Calculated properties

Formula	Case	Functional	Remark	Result
(101) face of alpha-cristobalite SiO2 carrying 4.9 hydroxyls per square nanometre as single silanols	Al atom (in C12H31AlN3; bonded to 3 N, and to O of the surface) of reacted Al(NEt2)3 (turned into C12H31AlN3 (with H from the slab, on O)), adsorption density 0.61 nm⁻²	r2SCAN on r2SCAN+rVV10 geometries	other products may be lower	Al Bader charge (ground state) 2.42 e; Q_Bader of Al (final state, incl. core-hole charge) 2.77 e; increase in the adsorbate's Bader electron population with the core hole (an overestimate of the charge transfer) 0.16
hcp Ru(10-10) / hcp Ru(10-10) interface with 6.9 F atoms per nm² inserted	written bottom/top, parallel close-packed rows	DFT (r2SCAN)	an idealized interface; a lower structure may exist	net Bader charge per unit area of the F -4.7 e/nm²